Formula & Symmetry & Case & Method & Remark & Result & experiment \\
\hline
Sc6Se5S & C2/m & - & r2SCAN & - & lattice constant a 6.659 Å; lattice constant b 11.54 Å; lattice constant c 6.645 Å & - \\
1T-HfTe2 & P-3m1 & Zn substituting for Hf, 1 in 9 & OFR2 & - & density of states within about 0.4 eV of the Fermi level 0.307 states/eV per atom & - \\
HfTi2N2 & Immm & (010) surface, 8.2 Å film & PBEsol & - & surface energy 2.03 J/m2 & - \\
CuInGa4Se8 & P-42m & - & r2SCAN & - & lattice constant a 5.490 Å; lattice constant c 11.46 Å & - \\
monoclinic CsVS$_2$ & C2/c & - & PET-OMat-S (machine-learned potential) & - & energy of formation -1.14 eV/atom & - \\
tetragonal Fe$_2$PdNi$_2$ & P4/mbm & - & MACE-MPA-0 (machine-learned potential) & - & elastic constant C44 78.48 GPa; Poisson's ratio (Hill average) 0.320; longitudinal speed of sound in a polycrystal 5.379 km/s; transverse speed of sound in a polycrystal 2.769 km/s; elastic Debye temperature 395.7 K & - \\
hexagonal Pt$_2$Sn$_3$ & P6$_3$/mmc & - & r2SCAN+D3(BJ)+SOC & - & density of states within about 0.4 eV of the Fermi level 0.298 states/eV per atom & - \\
MgYPt2 & Fm-3m & (110) surface, 9.4 Å film & HSE06 & - & work function 3.40 eV & - \\
orthorhombic Mg$_2$Cd$_3$Se$_2$Te$_3$ & Imm2 & (1 0 0) surface plane, 6.7-Å-thick slab & HSE06 & doubtful: the cells may differ in a second way, such as a distortion that only some of them made, so their differences needn't come from the stated change & ionization energy 5.86 eV & - \\
CaF2 & Fm-3m & W substituting for Ca, 1 in 8 & GW (G0W0 from r2SCAN) & - & computed widest gap near the Fermi level 4.684 eV; computed gap between filled and empty levels 3.258 eV & undoped CaF2 (Fm-3m): band gap = 12.0 eV (approximate value) \\
cubic Ir$_3$Sn$_7$ & Im$\bar{3}$m & - & HSEsol & - & density of states within about 0.4 eV of the Fermi level 0.112 states/eV per atom & - \\
orthorhombic Ag$_8$Au$_2$Sn$_2$Bi$_3$Sb & Fmm2 & - & rMS-RPBEl & - & density of states within about 0.4 eV of the Fermi level 0.349 states/eV per atom & - \\